## reaction Ru(Me-amd)2(CO)2* → Ru(CH3NC(CH3)NCH2)(Me-amd)(CO)2* + H* on Ru(0001), Me-amd: N,N'-dimethylacetamidinate
optB88-vdW//rev-vdW-DF2 results
remark: this method puts whole depositions too far uphill
ΔE of reaction with adsorbates at infinite separation: -1.51 eV

## cyclo[C(CC)CCH(O)CHCHCH]* + * → cyclo[C(CC)CCH(O)CCHCH]* + H* over Mo(111)
rev-vdW-DF2 results
remark: not checked against measurements
ΔE of reaction with adsorbates at infinite separation: 0.37 eV